Calculated properties

Formula	Case	Method	Remark	Shortest bond from adsorbate Cl to surface Ti [Å]	Shortest bond from adsorbate O to surface Ti [Å]	Largest Δr(S–Cl) upon adsorption [Å]	Largest Δr(S–O) upon adsorption [Å]
SOCl2 adsorbed on bare TiN(100)	coverage 0.86 per nm², intact	r²SCAN+rVV10	partly dissociated, with a bond stretched by over 18%; at best metastable, as a reacted form is lower in r2SCAN+rVV10	2.50	1.96	0.383	0.115